Simulation summary

Calculations on Mn2CoAl (F-43m) with r2SCAN meta-GGA yield an average energy of a set of vacancies of 1.24 eV.

Calculations on CaCu5-type ThNi5 with r2SCAN meta-GGA yield an average energy of a set of vacancies of 1.38 eV.

Calculations on Zr8Si (I4/mmm) with r2SCAN meta-GGA yield an average energy of a set of vacancies of 2.00 eV.

Calculations on TiSi (Cmcm) with r2SCAN meta-GGA yield an average energy of a set of vacancies of 2.16 eV.

Calculations on SrMn3Al9 (C2/m) with r2SCAN meta-GGA yield an average energy of a set of vacancies of 1.28 eV.

Calculations on MnP-type IrSi (Pnma) with r2SCAN meta-GGA yield an average energy of a set of vacancies of 1.76 eV.

With r2SCAN+rVV10, we obtain for La4CoCu3 (Pm) an average energy of a set of vacancies of 1.30 eV.

With r2SCAN meta-GGA, we obtain for Zr2Ta4Al7 (R-3m) an average energy of a set of vacancies of 1.72 eV.

With DFT (PBEsol), we obtain for HfCuSi2 (P4/nmm) an average energy of a set of vacancies of 2.07 eV.

Calculations on CaLaAl (P6_3/mmc) with r2SCAN meta-GGA yield an average energy of a set of vacancies of 1.80 eV.

Calculations on A15 Zr3Au with r2SCAN meta-GGA yield an average energy of a set of vacancies of 2.42 eV.

Calculations on Mn4Co5Ga (R-3m) with r2SCAN meta-GGA yield an average energy of a set of vacancies of 1.19 eV.